First-principles data

Formula  Symmetry  Case  Functional  Remark  Result
amorphous InGaZnO4  -  O atom (bonded to 1 In, 1 Ga and 2 Zn; 3.17 Å from the defect) at an O vacancy with one H 4.0 Å away (charge -1; as H on metal; the missing O was bonded to 1 In, 1 Ga and 1 Zn; the metals nearest to the vacant site are Ga at 1.4 Å, In at 1.7 Å, Zn at 2.2 Å, Zn at 3.3 Å and In at 3.5 Å)  r2SCAN  not checked against measurements; a learned potential made the glass; metals trap two of the electrons, and in HSE06 such forms are almost never as stable as charge +1; without the cell's charged background, about 0.2 eV higher per unit of positive charge; with the core hole its sign may differ  initial-state O 1s binding-energy shift (relative to its element's mean in the defect-free film) 0.08 eV; initial-state O 1s binding-energy shift (relative to the same atom without the defect) -0.01 eV
gaseous HfMeCl  -  name: chloro(methyl)hafnium  binary-encounter-Bethe (BEB) theory on G0W0 levels//ωB97X-D3(BJ)  not checked against measurements  total electron-impact ionization cross section at 50 eV 12.5 Å²; total electron-impact ionization cross section at 70 eV 12.6 Å²; total electron-impact ionization cross section at 100 eV 11.8 Å²; total electron-impact ionization cross section at 200 eV 8.96 Å²; total electron-impact ionization cross section at 500 eV 5.09 Å²; total electron-impact ionization cross section at 1000 eV 3.04 Å²
amorphous 1:1:2 indium-gallium-zinc oxide  -  Ga atom (neighbours O at 1.82, 1.85 and 1.86 Å; H at 1.65 Å; nearest metal Ga at 3.01 Å; 1.65 Å from the defect) at an O vacancy holding one H (charge +1; as H on metal; the missing O was bonded to 1 Ga and 2 Zn; nearest metals Ga at 1.9 Å, Zn at 1.9 Å, Zn at 2.5 Å, Ga at 3.3 Å and Zn at 3.4 Å)  HSE06 on r2SCAN geometries  such values missed their lab check; a learned potential made the glass  quadrupole coupling C_Q of ⁷¹Ga -9.5 MHz; field-gradient asymmetry η 0.26
amorphous 10:1:1 indium-gallium-zinc oxide  -  Zn atom (bonded to 5 O; to 4 O without the defect; 3.98 Å from the defect) at interstitial H (charge -1; as H on metal; nearest metals In at 1.9 Å, In at 2.1 Å, Ga at 2.3 Å, Ga at 2.6 Å and In at 2.8 Å)  r2SCAN  not checked against measurements; a learned potential made the glass; usually not the lowest form at this charge; without the cell's charged background, about 0.2 eV higher per unit of positive charge; with the core hole its sign may differ  initial-state Zn 1s binding-energy shift (relative to its element's mean in the defect-free film) 0.00 eV; initial-state Zn 1s binding-energy shift (relative to the same atom without the defect) -0.06 eV
amorphous 3:2:1 indium-gallium-zinc oxide  -  O atom (bonded to 3 In and 1 Ga; 2.80 Å from the defect) at an O vacancy holding one H (charge +1; as H on metal; the missing O was bonded to 1 Ga and 3 Zn; nearest metals Ga at 1.8 Å, Zn at 2.1 Å, Zn at 2.4 Å, Zn at 2.5 Å and In at 3.2 Å)  HSE06 on r2SCAN geometries  such values missed their lab check; a learned potential made the glass  quadrupole coupling C_Q of ¹⁷O 2.91 MHz
O-terminated TiN(111) (1 ML of O on the sites of the next N layer, with H on one third of the O atoms)  -  surface Ti atom (bonded to 3 O and 3 N, and to C of the adsorbate; 0.9 Å below the adsorbate-free surface's top heavy atom) beside intact adsorbed CF2, areal coverage of 1.08 per square nanometer  r2SCAN ΔSCF on r2SCAN+rVV10 geometries  its lab check passed, but had no case like this; an idealized termination; at best metastable, as a reacted form is lower  core-level Ti 2p3/2 binding-energy shift (relative to the substrate's own line) 0.23 eV; initial-state part of the Ti 2p3/2 shift (relative to the substrate's own line) 0.44 eV; final-state (screening) part of the Ti 2p3/2 shift (relative to the substrate's own line) -0.21 eV
tetragonal HfSiO₄  I4₁/amd  vanadium replacing Hf, charge 0, spin 1/2, about D2d symmetry, nucleus: Hf with 8 O at 2.11 to 2.27 Å, 3.58 Å from the atom with the most spin, mean of 4 alike  PBEsol on HSE06 geometries  hardly checked against measurements for such a metal; the isotropic part lacks core polarization  isotropic ¹⁷⁷Hf hyperfine coupling a 0.67 MHz; axial ¹⁷⁷Hf hyperfine coupling b (A∥ = a + 2b) -0.15 MHz
MFM capacitor at V = 0 (film: Pca21 Hf₀.₅Zr₀.₅O₂ (001), both electrodes: RuO₂ (100) with O termination)  -  8 cation planes thick, ordered alloy, rutile RuO2 strained to fit the film, abrupt single-domain model, polarization counted from cubic fluorite, with 1/2 O added and 1/2 H added for each outermost cation at its top interface, polarized away from the top interface  TASK on r2SCAN+rVV10 geometries  not checked against measurements; sensitive to spin; the film became distorted at an interface; sensitive to spin in the reference capacitor; the reference film became distorted at an interface  shift of the top interface's electron barrier from the stoichiometric interface's 0.15 eV
bare Co(0001)  -  C atom (bonded to H and 2 C, and to Co of the surface; one of 2 alike) of intact adsorbed RuCp2, coverage 1.19 per nm²  PBEsol ΔSCF on r2SCAN+rVV10 geometries  not checked against measurements; partly dissociated, with a bond stretched by over 18%; at best metastable, as a reacted form is lower  core-level C 1s binding-energy shift (relative to C bonded to H, 2 C and Ru in gaseous RuCp2, after adding the adsorbate-free surface's work function) -1.14 eV
Si on Se's site in free-standing monolayer 1T-ZrSe2  -  -  HSE06  depends on the cell's size; a lower bound, as the guest's own compounds aren't counted; not checked against measurements  formation energy when neutral (Zr-rich, with Si from diamond-structure Si) 2.03 eV; formation energy when neutral (Se-rich, with Si from diamond-structure Si) 4.38 eV
gas-phase reaction GeCl₄ + (CH₃)₃CNH₂ → GeCl₃NHC(CH₃)₃ + HCl  -  -  PW6B95-D3(BJ)//ωB97X-D3(BJ)  the same calculation in ωB97M-V missed its lab check on activation energies  activation enthalpy at 298 K (from separated reactants, singlet path) 43.8 kJ/mol
gaseous InCl(NH3)  -  name: amminechloroindium  binary-encounter-Bethe (BEB) theory on G0W0 levels//ωB97X-D3(BJ)  not checked against measurements  total electron-impact ionization cross section at 10 eV 0.302 Å²; total electron-impact ionization cross section at 12 eV 1.31 Å²; total electron-impact ionization cross section at 15 eV 3.12 Å²; total electron-impact ionization cross section at 20 eV 5.63 Å²; total electron-impact ionization cross section at 30 eV 8.93 Å²; total electron-impact ionization cross section at 50 eV 11.5 Å²
H-terminated Ge(111)  -  neutral Se atom on Ge's site, 1.25 nm² surface cell  HSE06-D3(BJ)//r2SCAN+rVV10  r2SCAN+rVV10 missed its lab check  segregation energy from the eighth atomic layer to the top atomic layer (negative if favourable) -0.77 eV; segregation energy from the eighth atomic layer to the fourth atomic layer (negative if favourable) 0.02 eV; segregation energy from the eighth atomic layer to the top atomic layer, with that site's H gone to the gas as ½ H2 (negative if favourable) -1.39 eV
TaI₅ adsorbed on Al-terminated Al₃Ta(110) precovered with 17.2 H per nm²  -  surface cell area 1.4 nm²  r2SCAN+rVV10//rev-vdW-DF2  the same calculation in rev-vdW-DF2 missed its lab check on clean surfaces; the surface itself rearranges; it may split as it lands; an adsorbed state may be short-lived; the search may have missed a lower arrangement of the layer; may include a further rebuilding of the surface; it binds differently on the clean surface  change in adsorption energy from the clean surface (positive if weaker) 0.70 eV
SiHBr₃* dissociation to SiBr₃* and H* on Mo/Si-terminated t-MoSi₂(110)  -  -  r2SCAN+rVV10//rev-vdW-DF2  the same calculation in rev-vdW-DF2 missed its lab check; it probably has a faster way to split; the saddle is mainly another motion than the bond's breaking  activation barrier from the adsorbed reactant 0.25 eV; energy of the transition state relative to the gas-phase reactant -2.06 eV
4-atom indium cluster supported on β-Si₃N₄(101̄0) bearing 4.5 NH₂ and 4.5 NH per square nanometre  -  not reacted with the substrate  PBEsol  the same calculation in r2SCAN+rVV10 missed its lab check; may include a change of the surface itself  energy of the heaped or upright form less the flat-lying form 0.52 eV